DFT results

compound & symmetry & method & result & measured \\
\hline
Pr₂NdSi₂ & P4/mbm & rev-vdW-DF2 & mass per unit volume 6.09 g/cc; E$_{compound}$ − E$_{competing}$ phases -3 meV/atom; total DOS at the Fermi energy 1.16 per eV per atom & - \\
Li$_2$CdSnSe$_4$ & Pmn2$_1$, no. 31 & r2SCAN+rVV10 & mass per unit volume 4.51 g/cc; E$_{compound}$ − E$_{competing}$ phases -20 meV/atom; energy of cohesion 3.27 eV atom⁻¹ & Li2CdSnSe4 (orthorhombic): density = 4.511 g/cm³ (calculated from X-ray cell) \\
ordered In₀.₅Ga₀.₅AlO₃ & C2/c, monoclinic & r2SCAN & mass per unit volume 4.79 g/cc; E$_{compound}$ − E$_{competing}$ phases 104 meV/atom; energy of cohesion 5.48 eV atom⁻¹ & - \\
AuInSe$_2$ & I-42m, no. 121 & r2SCAN+rVV10 & mass per unit volume 7.02 g/cc; E$_{compound}$ − E$_{competing}$ phases 11 meV/atom; energy of cohesion 3.37 eV atom⁻¹ & - \\
CaMnGe & P4/nmm, no. 129 & r2SCAN & mass per unit volume 4.34 g/cc; E$_{compound}$ − E$_{competing}$ phases -94 meV/atom; energy of cohesion 3.69 eV atom⁻¹ & - \\
PbS$_2$ & R-3m, no. 166 & r2SCAN+rVV10 & mass per unit volume 6.21 g/cc; E$_{compound}$ − E$_{competing}$ phases 357 meV/atom; energy of cohesion 3.18 eV atom⁻¹ & - \\
SbTe$_2$Se$_6$ & C2/m, no. 12 & r2SCAN+rVV10 & mass per unit volume 5.74 g/cc; energy of cohesion 2.72 eV atom⁻¹; total DOS at the Fermi energy 0.29 per eV per atom & - \\
MoSi2-type Ti$_2$Zn & I4/mmm, no. 139 & r2SCAN & mass per unit volume 5.55 g/cc; E$_{compound}$ − E$_{competing}$ phases -5 meV/atom; energy of cohesion 3.79 eV atom⁻¹; total DOS at the Fermi energy 0.90 per eV per atom & - \\